Calculated properties

## splitting of Al(CH3)2Cl* into Al(CH3)Cl* and CH3* on Al-terminated γ-TiAl(110)
rev-vdW-DF2 results
r(Al···C) of the scissile bond in the transition structure: 2.58 Å
magnitude of the imaginary vibrational wavenumber at the saddle point, slab kept rigid: 85 cm^-1
Bader charge on the adsorbate in the transition state (net): -1.24 e
ZPE correction to E_a,fwd: -0.01 eV

## C [Fd-3m], Ga on C's site, net spin 2 μB at charge +1 and 1 μB at charge 0
DD-r2SCAN results
remark: from an extrapolated curve; such barriers missed their lab check, and real ones can be far lower
hole capture barrier E_b (classical, CCD, initial charge state q = 0): 0.00 eV